{"compound": "CdO", "space_group": "No. 136", "method": "DFT-r2SCAN", "remark": "doubtful: the gap is so narrow that the bands may be crossed or inverted", "calculated E_g [eV]": 0.14, "expt.": "CdO (Fm-3m): optical gap = 2.3 eV (undoped)"}
{"compound": "ordered ZnS0.5Se0.5", "space_group": "No. 156", "system": "P3m1 configuration, 38% heteroatomic pairs", "method": "HSE06@PBE", "calculated E_g [eV]": 2.56}
{"compound": "NbSSe", "system": "atomically thin sheet, +0.75% in-plane uniaxial strain perpendicular to the shortest lattice vector", "method": "DFT-PBE", "calculated E_g [eV]": 0.00}
{"compound": "RhTa3O8", "space_group": "P2/m", "method": "DFT-PBE", "calculated E_g [eV]": 0.00}